Simulation summary

compound; space group; system; theory; remark; highest Γ-point phonon frequency [cm-1]
barium zirconium niobium oxide Ba2ZrNbO6; Fm-3m, #225; -; r2SCAN meta-GGA; without LO-TO splitting; 746
TiNb3C3Si; P3m1, #156; -; MACE-MPA-0 (machine-learned potential); without LO-TO splitting; 641
bismuth telluride chloride; P63mc, #186; +0.75% [0001] uniaxial strain; rVV10; without LO-TO splitting; 186
palladium silicide; Fm-3m, #225; -; DFT (PBEsol); without LO-TO splitting; 326
AlGa2PAs2; P3m1, #156; (0001) plane strained biaxially by -1%; DFT (PBE); without LO-TO splitting; 417
D03 Fe3Ga; Fm-3m; -; DFT (PBEsol); without LO-TO splitting; 286
Zn2CaPSb; P3m1, #156; -; PET-MAD-S 1.6 (machine-learned potential); without LO-TO splitting; 251
AlBN2; P-6m2, #187; at 4 GPa; PBE+D3(BJ); without LO-TO splitting; 1256